Calculated properties

hybrid DFT (HSE06) run on TeSeO4 (010) (space group #9), outermost layer O, subsurface TeO2, from the bulk band edges finished: electron affinity = 3.7 eV
hybrid DFT (HSE06) run on HfSiO4 (hafnium silicate) (space group #141), defect pair of La incorporated on the Hf sublattice and F incorporated on the O sublattice (remark: the host may rearrange around F_O–La_Hf(-2)) finished: transition level above valence band (0/-2) = 5.82 eV, transition level below conduction band (0/-2) = 1.42 eV
r2SCAN with HSE06 band edges run on Sr2NF (strontium nitride fluoride) (space group #227), N interstitial finished: unpaired electrons (charge +1) = 0.00, unpaired electrons (charge 0) = 1, unpaired electrons (charge -1) = 0.00, unpaired electrons (charge -3) = 0.00
PBE0 run on monoclinic zirconia, defect pair of interstitial H and F incorporated on the O sublattice (remark: at or just beyond a band edge in HSE06) finished: transition level above valence band (0/-2) = 5.69 eV, transition level below conduction band (0/-2) = 0.28 eV
DFT (r2SCAN) run on HoHSe (11-22) (space group #187), outermost layer HoHSe, subsurface HoHSe (remark: 4f levels left out) finished: tensile surface stress averaged over directions = 0.5 N/m
DFT (r2SCAN) run on ZnInGaO4 (indium gallium zinc oxide) (space group #63), (010) face, outermost layer half a layer of In2O4, subsurface ZnGa, from the bulk band edges finished: ionization energy = 6.9 eV
r2SCAN+rVV10 run on BaAs2 (space group Pc), (001) surface, ending in Ba over BaAs finished: work function = 3.1 eV
hybrid DFT (HSE06) run on MgO (space group Fm-3m), B on Mg's site finished: net spin moment (charge +1) = 0 μB, net spin moment (charge 0) = 1 μB, net spin moment (charge -1) = 0 μB
r2SCAN+rVV10 run on hexagonal Sb2Te, single lanthanum impurity atom (remark: it replaces Sb; with a chemical potential of 0.0 eV for the replaced atom) finished: heat of solution from its element = -3.49 eV
hybrid DFT (HSE06) run on CuIn2PS2 (116) (space group #119), outermost layer InS, subsurface CuP, from the bulk band edges finished: electron affinity = 4.5 eV
r2SCAN+rVV10 run on Ga4SnSb2Se (101) (space group #121), outermost layer Ga, subsurface Se, from the bulk band edges finished: ionization energy = 4.5 eV
r2SCAN+rVV10 run on CdSnAsP (110) (space group #24), outermost layer CdSnAs2, subsurface CdSnP2, from the bulk band edges finished: electron affinity = 4.8 eV
DFT (r2SCAN) run on V5Al2C3 (0001) (space group #166), outermost layer V, subsurface C finished: work function = 4.7 eV
hybrid DFT (HSE06) run on MgZn3S4 (space group #215), S antisite on the Zn site finished: transition level above valence band (-1/-2) = 2.39 eV, transition level below conduction band (-1/-2) = 1.18 eV
hybrid DFT (HSE06) run on half-Heusler titanium cobalt antimonide (111), outermost layer Sb, subsurface Co, from the bulk band edges finished: electron affinity = 3.7 eV
r2SCAN with HSE06 band edges run on BaTe4O9 (space group C2/c), interstitial O, in the growth that favours it most (remark: further charges may be stable) finished: formation energy with Fermi level in mid gap = 1.13 eV